Calculated properties

Crystal & Space group & System & Method & Result \\
\hline
Cu$_2$GeS$_3$ & Imm2 & Si$_{Cu}$, dopant: Si, 25% & DFT (PBEsol) & D(E) averaged from about 0.4 eV below to about 0.4 eV above E$_F$ 0.284 states/eV per atom \\
KRhTe$_2$(11$\bar{2}$0) slab & R3m & 6.1 Å thick film & SevenNet-l3i5 (machine-learned potential) & surface formation energy 0.3 J m-2 \\